We ran HSE06 on monoclinic copper germanium sulphide (space group Cc, monoclinic) and found that its net spin moment is 0.00 μB per atom.
When Ti3Re2Ni (space group P-3m1, trigonal) is calculated with r²SCAN (remark: the magnetic order is undecided), the net spin moment is 0.03 μB per atom.
When SrBeSiO4 (space group R3, rhombohedral) is calculated with r²SCAN, the net spin moment is 0.00 μB per atom.
When AgH3F4 (space group R-3, rhombohedral) is calculated with r2SCAN+D4, the net spin moment is 0.00 μB per atom.
We ran r²SCAN on disilver sulfide (space group Pca21, orthorhombic) and found that its net spin moment is 0.00 μB per atom.
When NbCo2Si2 (space group I4/mmm, tetragonal) is calculated with r²SCAN, the net spin moment is 0.00 μB per atom.
We ran r²SCAN on LaCoSi3 (space group I4mm, tetragonal) and found that its net spin moment is 0.00 μB per atom.
We ran rev-vdW-DF2 on AuBrCl2 (space group C2/c, monoclinic) and found that its net spin moment is 0.00 μB per atom.
When CsCuO (space group Cmcm) is calculated with r2SCAN+rVV10, the net spin moment is 0.00 μB per atom.
We ran r²SCAN on YAu2Si2 (space group I4/mmm, tetragonal) and found that its net spin moment is 0.00 μB per atom.
When GaAl4Sb5O20 (space group C2/m, monoclinic) is calculated with r²SCAN, the net spin moment is 0.00 μB per atom.
We ran GGA-PBEsol on Na2(NO2)(NO3) (space group P1, triclinic) and found that its net spin moment is 0.00 μB per atom.